AlNiScN(100) slab in #129, d_slab = 8.3 Å; DFT (r2SCAN); workfunction: 3.62 eV